Calculated properties

crystal & case & functional & d(Sc–F) [Å] & r$_{min}$(Sc–O$_{water}$) [Å] & length of the longest scandium–water bond [Å] \\
\hline
aqueous [ScF(H2O)5]²⁺ & octahedral, singlet & B3LYP-D4/C-PCM with no outer waters & 1.888 & 2.142 & 2.192 \\